Simulation summary

- baddeleyite-type hafnia, vacancy–carbon defect pair (VO–CO), first O site 4-coordinate by Hf, mean 2.20 Å, second O site 3-coordinate by Hf, mean 2.08 Å, spin-only moments 0 μB (charge +2) and 1 μB (charge +1), charge +2 in a higher-lying local minimum: HISS (remark: one charge is never the lowest (negative U); a lower electronic state was found; the host also self-traps holes; such values missed their lab check) E_em^vert (h⁺ capture, initial q = +1) 0.74 eV, vertical valence-band-to-defect transition energy, initial charge +2 5.86 eV
- rutile stannic oxide, manganese on the tin site (MnSn), charge -1, spin 2, about C2h symmetry, nucleus: Mn with 6 O at 1.95 to 2.12 Å, part of the defect and with the most spin: DD-PBE0 on HSE06 geometries net unpaired spin inside the atomic Voronoi polyhedron 3.807 electrons